First-principles data

DFT (r2SCAN) predicts that interstitial As in N2 O1 Si2 (Cmc2_1, orthorhombic) (remark: the spin is unsure; a lower state may be missing) has a local magnetic moment on the As atom in charge state +2, within its PAW sphere of 0.44 μB and a local magnetic moment on the As atom in charge state 0, within its PAW sphere of 0.41 μB.